[DFT (r2SCAN)] tetragonal Co1 Fe1 Sb1 (I4/m, No. 87): elastic shear modulus = 23 GPa, tensile modulus = 63 GPa
[DFT (r2SCAN)] LaPd6ThS8 (Pm-3): magnetization M = 0.00 μB/atom
[DFT (r2SCAN)] V6CN (C2/c): bulk modulus B = 236 GPa
[hybrid DFT (HSE06)] tetragonal As2 Be2 Ra1 (I4/mmm, No. 139): theoretical energy gap = 0.87 eV
[r2SCAN+rVV10] orthorhombic F3 O3 Ta1 Ti1 (Pnma, No. 62): theoretical density = 4.83 g cm⁻³, decomposition energy (negative if stable) = -4 meV/atom, cohesive energy (E_coh) = 6.49 eV/atom
[DFT (r2SCAN)] monoclinic Ca6 K1 O8 (P21/m, No. 11): theoretical density = 2.97 g cm⁻³, decomposition energy (negative if stable) = 47 meV/atom, cohesive energy (E_coh) = 5.12 eV/atom
[DFT-PBEsol] trigonal Li2 N4 Zr3 (P3m1, No. 156): enthalpy of formation = -1.53 eV/atom
[DFT (r2SCAN)] CsPt8Si8 (P422): elastic shear modulus = 57 GPa, tensile modulus = 150 GPa